First-principles data

transition-state theory on ωB97M-V//r2SCAN+rVV10 gives H2 adsorbed on amorphous HfO2 with 6.7 OH/nm² after O-H* + Ru(dmpd)2 → O-Ru(dmpd)* + Hdmpd (1.19 nm² supercell) (remark: not checked against measurements; one patch of a glass that a learned potential made; the precursor's own reaction is doubtful) an Arrhenius E_a for molecular desorption at 250 °C of 0.27 eV, a common logarithm of k_des in s⁻¹ for the molecularly adsorbed species leaving intact at 150 °C of 12.3 and a common logarithm of k_des in s⁻¹ for the molecularly adsorbed species leaving intact at 250 °C of 12.9.
transition-state theory on optB88-vdW//r2SCAN+rVV10 gives bis(cyclopentadienyl)dihydridomolybdenum adsorbed on a full inhibitor layer of aniline (bound by aniline → C6H6N* + ½ H2; 2.7 per nm²) on clean (110) surface of tungsten (1.48 nm² supercell) (remark: not checked against measurements; with estimated vibrations) an Arrhenius E_a for molecular desorption at 250 °C of 0.89 eV, a common logarithm of k_des in s⁻¹ for the molecularly adsorbed species leaving intact at 150 °C of 6.4, a common logarithm of k_des in s⁻¹ for the molecularly adsorbed species leaving intact at 250 °C of 8.5 and a common logarithm of k_des in s⁻¹ for the molecularly adsorbed species leaving intact at 350 °C of 9.8.
transition-state theory on HSE06-D3(BJ)//r2SCAN+rVV10 gives H2 adsorbed on Si(100)-(2×1), with one H on each dimer atom, carrying the product of Mo(C6H6)2 → Mo(C6H6)* + C6H6 (1.18 nm² supercell) (remark: not checked against measurements; a bond of the adsorbed molecule is much longer than in the gas; the precursor's own reaction is doubtful) an Arrhenius E_a for molecular desorption at 250 °C of 0.76 eV, a common logarithm of k_des in s⁻¹ for the molecularly adsorbed species leaving intact at 150 °C of 6.5, a common logarithm of k_des in s⁻¹ for the molecularly adsorbed species leaving intact at 250 °C of 8.3, a common logarithm of k_des in s⁻¹ for the molecularly adsorbed species leaving intact at 350 °C of 9.4 and a common logarithm of k_des in s⁻¹ for the molecularly adsorbed species leaving intact at 450 °C of 10.3.
transition-state theory on optB88-vdW//r2SCAN+rVV10 predicts that bis(ethylcyclopentadienyl)ruthenium adsorbed on a full inhibitor layer of phenylphosphonic acid (bound by PhPO3H2 → PC6H6O3* + ½ H2; 4.5 per nm²), less one molecule per cell, on clean TiN(100) (1.78 nm² supercell) (remark: not checked against measurements; with estimated vibrations) has an Arrhenius E_a for molecular desorption at 250 °C of 0.83 eV, a common logarithm of k_des in s⁻¹ for the molecularly adsorbed species leaving intact at 150 °C of 8.3, a common logarithm of k_des in s⁻¹ for the molecularly adsorbed species leaving intact at 250 °C of 10.2 and a common logarithm of k_des in s⁻¹ for the molecularly adsorbed species leaving intact at 350 °C of 11.5.
transition-state theory on r2SCAN+rVV10 gives tricarbonyl(trimethylenemethane)ruthenium adsorbed on a full inhibitor layer of aniline (bound by aniline → C6H6N* + H*; 2.7 per nm²) on bare amorphous Al2O3 (1.11 nm² cell) (remark: not checked against measurements; one patch of a glass that a learned potential made; with estimated vibrations) an Arrhenius E_a for molecular desorption at 250 °C of 0.87 eV, a log10 of the attempt frequency for molecular desorption in s⁻¹ at 250 °C of 17.6, a common logarithm of k_des in s⁻¹ for the molecularly adsorbed species leaving intact at 150 °C of 7.2, a common logarithm of k_des in s⁻¹ for the molecularly adsorbed species leaving intact at 250 °C of 9.2 and a common logarithm of k_des in s⁻¹ for the molecularly adsorbed species leaving intact at 350 °C of 10.5.
transition-state theory on HSE06-D3(BJ)//r2SCAN+rVV10 predicts that bis(ethylcyclopentadienyl)ruthenium adsorbed on a full inhibitor layer of pyridine (bound by pyridine → C5H4N* + H*; 2.0 per nm²), less one molecule per cell, on amorphous MoO3 with 4.1 OH per nm² (a model of molybdenum's native oxide) (1.46 nm² cell) (remark: not checked against measurements; one patch of a glass that a learned potential made; with estimated vibrations) has an Arrhenius E_a for molecular desorption at 250 °C of 0.86 eV, a common logarithm of k_des in s⁻¹ for the molecularly adsorbed species leaving intact at 150 °C of 8.0, a common logarithm of k_des in s⁻¹ for the molecularly adsorbed species leaving intact at 250 °C of 10.0 and a common logarithm of k_des in s⁻¹ for the molecularly adsorbed species leaving intact at 350 °C of 11.3.
transition-state theory on HSE06-D3(BJ)//r2SCAN+rVV10 gives tricarbonyl(trimethylenemethane)ruthenium adsorbed on a full inhibitor layer of benzoic acid (bound by PhCOOH + OH* → C7H5O2* + H2O; 3.4 per nm²), less one molecule per cell, on amorphous SiO2 with 4.1 OH per nm² (1.45 nm² cell) (remark: not checked against measurements; one patch of a glass that a learned potential made; the slab has a lower form; with estimated vibrations) an Arrhenius E_a for molecular desorption at 250 °C of 0.76 eV, a common logarithm of k_des in s⁻¹ for the molecularly adsorbed species leaving intact at 150 °C of 8.5, a common logarithm of k_des in s⁻¹ for the molecularly adsorbed species leaving intact at 250 °C of 10.2 and a common logarithm of k_des in s⁻¹ for the molecularly adsorbed species leaving intact at 350 °C of 11.4.
transition-state theory on rev-vdW-DF2//r2SCAN+rVV10 predicts that tetrakis(dimethylamido)hafnium adsorbed on a full inhibitor layer of (dimethylamino)trimethylsilane (bound by SiMe3(NMe2) → SiC5H14N* + ½ H2; 2.0 per nm²), less one molecule per cell, on clean (111) surface of rhodium (0.99 nm² supercell) (remark: not checked against measurements; its electronic state is in doubt; r2SCAN+rVV10's magnetism here may be an artefact; with estimated vibrations) has an Arrhenius E_a for molecular desorption at 250 °C of 0.90 eV, a common logarithm of k_des in s⁻¹ for the molecularly adsorbed species leaving intact at 150 °C of 8.4, a common logarithm of k_des in s⁻¹ for the molecularly adsorbed species leaving intact at 250 °C of 10.5 and a common logarithm of k_des in s⁻¹ for the molecularly adsorbed species leaving intact at 350 °C of 11.8.
transition-state theory on optB88-vdW//r2SCAN+rVV10 gives tricarbonyl(trimethylenemethane)ruthenium adsorbed on a full inhibitor layer of butylamine (bound by BuNH2 → C4H10N* + ½ H2; 2.5 per nm²) on bare Ru(0001) (1.57 nm² cell) (remark: not checked against measurements; it binds more strongly between the inhibitors; with estimated vibrations) an Arrhenius E_a for molecular desorption at 250 °C of 0.69 eV, a common logarithm of k_des in s⁻¹ for the molecularly adsorbed species leaving intact at 150 °C of 9.3, a common logarithm of k_des in s⁻¹ for the molecularly adsorbed species leaving intact at 250 °C of 10.9 and a common logarithm of k_des in s⁻¹ for the molecularly adsorbed species leaving intact at 350 °C of 11.9.
transition-state theory on r2SCAN+rVV10 predicts that MoO2Cl2 adsorbed on a full inhibitor layer of pyridine (bound by pyridine → C5H4N* + ½ H2; 5.2 per nm²), less one molecule per cell, on bare cubic TaN(100), distorted (1.54 nm² cell) (remark: not checked against measurements; the ideal slab's distortion is peculiar to this cell; with estimated vibrations) has an Arrhenius E_a for molecular desorption at 400 °C of 3.57 eV, a log10 of the attempt frequency for molecular desorption in s⁻¹ at 400 °C of 19.8, a common logarithm of k_des in s⁻¹ for the molecularly adsorbed species leaving intact at 250 °C of -14.7, a common logarithm of k_des in s⁻¹ for the molecularly adsorbed species leaving intact at 400 °C of -7.0 and a common logarithm of k_des in s⁻¹ for the molecularly adsorbed species leaving intact at 550 °C of -2.1.
transition-state theory on optB88-vdW//r2SCAN+rVV10 gives tetrakis(dimethylamido)hafnium adsorbed on a full inhibitor layer of butanethiol (bound by BuSH + OH* → C4H9S* + H2O; 3.8 per nm²) on amorphous RuO2 film on Ru(0001) bearing 3.8 OH/nm² (model of the native oxide on Ru) (1.57 nm² supercell) (remark: not checked against measurements; its electronic state is in doubt; one patch of a glass that a learned potential made; with estimated vibrations) an Arrhenius E_a for molecular desorption at 250 °C of 1.03 eV, a common logarithm of k_des in s⁻¹ for the molecularly adsorbed species leaving intact at 150 °C of 6.8, a common logarithm of k_des in s⁻¹ for the molecularly adsorbed species leaving intact at 250 °C of 9.2 and a common logarithm of k_des in s⁻¹ for the molecularly adsorbed species leaving intact at 350 °C of 10.8.
transition-state theory on optB88-vdW//r2SCAN+rVV10 predicts that H2O adsorbed on a full inhibitor layer of butyltrihydroxysilane (bound by Si(nBu)(OH)3 + NH2* → SiC4H11O3* + NH3; 3.4 per nm²) on amorphous Si3N4 with 4.3 NH2 and 4.3 NH per nm² (1.16 nm² cell) (remark: r2SCAN+rVV10 missed its lab check on layers' densities and losses; one patch of a glass that a learned potential made; the slab has a lower form) has an Arrhenius E_a for molecular desorption at 250 °C of 0.46 eV, a common logarithm of k_des in s⁻¹ for the molecularly adsorbed species leaving intact at 150 °C of 11.0, a common logarithm of k_des in s⁻¹ for the molecularly adsorbed species leaving intact at 250 °C of 12.1 and a common logarithm of k_des in s⁻¹ for the molecularly adsorbed species leaving intact at 350 °C of 12.8.
transition-state theory on rev-vdW-DF2//r2SCAN+rVV10 gives HfCl4 adsorbed on a full inhibitor layer of imidazole (bound by imidazole → C3H3N2* + ½ H2; 6.1 per nm²), less one molecule per cell, on clean (111) surface of copper (1.48 nm² supercell) (remark: not checked against measurements; with estimated vibrations) an Arrhenius E_a for molecular desorption at 250 °C of 0.65 eV, a common logarithm of k_des in s⁻¹ for the molecularly adsorbed species leaving intact at 150 °C of 9.1, a common logarithm of k_des in s⁻¹ for the molecularly adsorbed species leaving intact at 250 °C of 10.6 and a common logarithm of k_des in s⁻¹ for the molecularly adsorbed species leaving intact at 350 °C of 11.6.
transition-state theory on HSE06-D3(BJ)//r2SCAN+rVV10 predicts that MoOCl4 adsorbed on Si0.5Ge0.5(100) carrying OH on the Si and H on the Ge of each dimer, alternately on either side of the row (1.22 nm² supercell) (remark: not checked against measurements; an electron probably moves on adsorption; one random arrangement of the alloy) has an Arrhenius E_a for molecular desorption at 250 °C of 1.85 eV, a common logarithm of k_des in s⁻¹ for the molecularly adsorbed species leaving intact at 150 °C of -5.5, a common logarithm of k_des in s⁻¹ for the molecularly adsorbed species leaving intact at 250 °C of -1.3, a common logarithm of k_des in s⁻¹ for the molecularly adsorbed species leaving intact at 350 °C of 1.6 and a common logarithm of k_des in s⁻¹ for the molecularly adsorbed species leaving intact at 450 °C of 3.6.
transition-state theory on optB88-vdW//r2SCAN+rVV10 gives MoCl5 adsorbed on a full inhibitor layer of butanal (bound by butanal + H* → C4H9O*; 3.0 per nm²), less one molecule per cell, on hydroxylated m-ZrO2(-111) with 4.5 bridging OH/nm² (1.33 nm² supercell) (remark: not checked against measurements; with estimated vibrations) an Arrhenius E_a for molecular desorption at 400 °C of 1.51 eV, a common logarithm of k_des in s⁻¹ for the molecularly adsorbed species leaving intact at 250 °C of 3.2, a common logarithm of k_des in s⁻¹ for the molecularly adsorbed species leaving intact at 400 °C of 6.5 and a common logarithm of k_des in s⁻¹ for the molecularly adsorbed species leaving intact at 550 °C of 8.5.
transition-state theory on optB88-vdW//r2SCAN+rVV10 predicts that Mo(CO)6 adsorbed on a full inhibitor layer of N,N-dimethylaniline (bound by PhNMe2 → C8H10N* + ½ H2; 2.0 per nm²), less one molecule per cell, on clean (110) surface of molybdenum (1.54 nm² supercell) (remark: not checked against measurements; the adsorbed molecule has taken so much charge that it has all but reacted; with estimated vibrations) has an Arrhenius E_a for molecular desorption at 250 °C of 4.90 eV, a common logarithm of k_des in s⁻¹ for the molecularly adsorbed species leaving intact at 150 °C of -37.9, a common logarithm of k_des in s⁻¹ for the molecularly adsorbed species leaving intact at 250 °C of -26.7 and a common logarithm of k_des in s⁻¹ for the molecularly adsorbed species leaving intact at 350 °C of -19.1.
transition-state theory on rev-vdW-DF2//r2SCAN+rVV10 predicts that bis(ethylcyclopentadienyl)ruthenium adsorbed on a full inhibitor layer of (dimethylamino)trimethylsilane (bound by SiMe3(NMe2) → SiC4H12N* + CH3*; 1.1 per nm²) on bare WC(0001), ending in W (0.88 nm² cell) (remark: not checked against measurements; crowded by its periodic images; with estimated vibrations) has an Arrhenius E_a for molecular desorption at 250 °C of 0.75 eV, a common logarithm of k_des in s⁻¹ for the molecularly adsorbed species leaving intact at 150 °C of 9.3, a common logarithm of k_des in s⁻¹ for the molecularly adsorbed species leaving intact at 250 °C of 11.0 and a common logarithm of k_des in s⁻¹ for the molecularly adsorbed species leaving intact at 350 °C of 12.2.
transition-state theory on r2SCAN+rVV10 predicts that (ethylcyclopentadienyl)(pyrrolyl)ruthenium adsorbed on bare Pt(111) (1.07 nm² cell) (remark: a lower, reacted state exists; its electronic state is in doubt) has an Arrhenius E_a for molecular desorption at 250 °C of 2.25 eV, a log10 of the attempt frequency for molecular desorption in s⁻¹ at 250 °C of 18.5, a common logarithm of k_des in s⁻¹ for the molecularly adsorbed species leaving intact at 150 °C of -8.3, a common logarithm of k_des in s⁻¹ for the molecularly adsorbed species leaving intact at 250 °C of -3.2, a common logarithm of k_des in s⁻¹ for the molecularly adsorbed species leaving intact at 350 °C of 0.3 and a common logarithm of k_des in s⁻¹ for the molecularly adsorbed species leaving intact at 450 °C of 2.7.